1. NTa (P-6m2), Be<sub>N</sub>: optB86b-vdW on r2SCAN geometries (remark: not checked against measurements; may not be converged with the cell's size) dissolution energy of Be with bulk Be and N<sub>2</sub> as reference states 6.34 eV
2. NTi<sub>2</sub> (P4<sub>2</sub>/mnm), Bi<sub>N</sub>, rich limits from the elemental reference phases or the onset of spontaneous vacancy formation, neglecting secondary compound phases: RPBE on r2SCAN geometries (remark: not checked against measurements) heat of solution of bulk bismuth at the Ti-rich limit 6.51 eV, heat of solution of bulk bismuth at the N-rich limit 10.06 eV
3. interstitial Hf impurity in hydrogenated silicon nitride dielectric (amorphous SiN:H, [H] = 20 at.%), in charge state +3, E<sub>F</sub> = (E<sub>VBM</sub> + E<sub>CBM</sub>)/2, averaged over the most favourable site per cell: HSE06 on r2SCAN geometries (remark: not checked against measurements; the glass is a bond-switching model; the guest binds to a flaw of the glass in some cells) solution energy with a gas-phase Hf atom as reference -3.69 eV
4. AlNTi<sub>2</sub> (P6<sub>3</sub>/mmc), Au<sub>Al</sub>: RPBE on r2SCAN geometries (remark: not checked against measurements) solution energy of Au relative to bulk Au and bulk Al 0.09 eV